DFT results

compound; symmetry; case; functional; result
MgCdSi2As4(101) surface; I-4; terminated by half a layer of Cd over As; r2SCAN; "average surface energy 0.91 J m⁻²; mean direction-averaged surface stress (tensile positive) 0.9 N/m"
V7S8; P-1; (-221) surface, ending in V2S2 (out of V7S8) over V7S8 and, on the other side, ending in V5S6 (out of V7S8) over V7S8; r2SCAN; "average surface energy 1.34 J m⁻²; mean direction-averaged surface stress (tensile positive) 0.1 N/m"
Cu3Cr8SnS16(10-11) surface; R3m; terminated by 2 S (out of 3 S) over S and Cu and, on the other side, terminated by S (out of 3 S) over Cr and 2 S; r2SCAN; "average surface energy 0.80 J m⁻²; mean direction-averaged surface stress (tensile positive) 0.3 N/m"
cubic Laves phase GdRh2(111) surface; -; terminated by half a layer of Gd over Rh and, on the other side, terminated by half a layer of Gd over 3 Rh; r2SCAN; "average surface energy 1.87 J m⁻²; mean direction-averaged surface stress (tensile positive) 2.1 N/m"
CH3NH3AsO2·H2O(001) surface; P2_1; terminated by H over 2 H (out of 3 H) and C and, on the other side, terminated by H (out of 3 H) over O; r²SCAN+rVV10; "average surface energy 0.22 J m⁻²; mean direction-averaged surface stress (tensile positive) 0.0 N/m"
LaCu13; Fm-3c; (111) surface, ending in 3 Cu over Cu and, on the other side, ending in 3 Cu over La; r2SCAN; "average surface energy 1.59 J m⁻²; mean direction-averaged surface stress (tensile positive) 1.2 N/m"
BaMg2OsH8; P42/mmc; (102) surface, ending in half a plane of H over Ba and, on the other side, ending in half a plane of H over Mg; r2SCAN; "average surface energy 0.74 J m⁻²; energy of occupied surface states above the valence band maximum 0.42 eV; mean direction-averaged surface stress (tensile positive) 0.5 N/m"
BaPt2; Fd-3m; (111) surface, ending in Pt over Ba and, on the other side, ending in Ba over 3 Pt; r2SCAN; "average surface energy 0.97 J m⁻²; mean direction-averaged surface stress (tensile positive) 2.9 N/m"
Ba2PtHfO6(100) surface; Fm-3m; terminated by PtHfO4 over Ba2O2 and, on the other side, terminated by Ba2O2 over PtHfO4; r2SCAN; "average surface energy 1.37 J m⁻²; energy of occupied surface states above the valence band maximum 0.85 eV; E_CBM − ESS (lowest unoccupied surface state) 0.93 eV; mean direction-averaged surface stress (tensile positive) 2.0 N/m"
Chevrel phase InMo6S8(10-11) surface; -; terminated by S over MoS and, on the other side, terminated by In over S; r2SCAN; "average surface energy 0.41 J m⁻²; mean direction-averaged surface stress (tensile positive) -0.5 N/m"
Ca4Ti4O11(100) surface; P1; terminated by O over O and Ca2Ti2 and, on the other side, terminated by 2 O over O; r2SCAN; "average surface energy 1.11 J m⁻²; mean direction-averaged surface stress (tensile positive) 0.8 N/m"
Sc3Mg2(001) surface; P4/mmm; terminated by Sc over Mg, Sc, Mg and Sc and, on the other side, terminated by Mg over Sc and Sc; r2SCAN; "average surface energy 1.11 J m⁻²; mean direction-averaged surface stress (tensile positive) 1.7 N/m"
WNiP; P-62m; (11-21) surface, ending in 2 P over 2 W and, on the other side, ending in NiP over W; r2SCAN; "average surface energy 1.71 J m⁻²; mean direction-averaged surface stress (tensile positive) 2.9 N/m"
Cu2MgSiTeSe3(001) surface; Cm; terminated by half a layer of Cu over 2 Se and, on the other side, terminated by half a layer of Cu over TeSe; r2SCAN; "average surface energy 0.31 J m⁻²; mean direction-averaged surface stress (tensile positive) 0.0 N/m"
Sr3Zn3Al; C2/m; (001) surface, ending in SrZn over Sr and, on the other side, ending in SrZn over SrZn, SrZn and Sr; r2SCAN; "average surface energy 0.62 J m⁻²; mean direction-averaged surface stress (tensile positive) 0.3 N/m"
Ni2ZrAl(111) surface; Fm-3m; terminated by Ni over Al and, on the other side, terminated by Zr over Ni; r2SCAN; "average surface energy 2.09 J m⁻²; mean direction-averaged surface stress (tensile positive) 4.6 N/m"